Computed values

non-crystalline Al2O3 carrying 7.2 fluorine atoms per nm² of surface, surface Al atom (bonded to F and 4 O, and to N of the adsorbate; 1.6 Å below the adsorbate-free surface's top heavy atom) beside intact adsorbed trisilylamine, coverage 0.90 × 10¹⁴ cm⁻² by r2SCAN on r2SCAN+rVV10 geometries (remark: one small patch, and a learned potential made the glass; the surface is metastable, as it has a lower form) → ground-state Bader charge of Al 2.51 e, QTAIM charge of Al in the presence of the core hole, including the hole's charge 2.92 e